Calculated properties

Within r2SCAN+rVV10, the band of the rock of SiH2 bonded to I and O (mixed with the twist of SiH2 bonded to I and O; skeletal bend at SiH2 bonded to I and O; one mode per cell) at the reacting site after the step O-H* + SiH2I2 → O-SiH2I* + HI on (101) surface of α-cristobalite SiO2 with 4.9 Q³ silanols/nm² (1.6 nm² supercell) (remark: such values missed their lab check in r2SCAN+rVV10; the product may have lower forms) is found to have a ν̃_harm of 592 cm^-1 and a harmonic vibrational frequency upon H-to-D isotopic substitution of 440 cm^-1.
Within r2SCAN+rVV10, a gain peak (mostly the antisymmetric deformation of CH3 bonded to Si) in the infrared difference spectrum (after less before, reacting groups only, field normal to the surface, 20 cm-1 line width) of the step SiH3CH3(g) → SiH2CH3* + H* (at the two atoms of one dimer (bare Si and bare Si)) on clean Si(001)-2×1 (2.4 nm² cell) (remark: the product may have lower forms) is found to have a ν̃_harm of 1438 cm^-1.